Computed values

Mg2GeSiP4 (I-4), at 10 GPa by HSE06@PBE -> calculated band gap 0.86 eV
ZrHfS2Se2, freestanding sheet, in-plane ε_xx = ε_yy = +2% by GLLB-SC -> calculated band gap 1.86 eV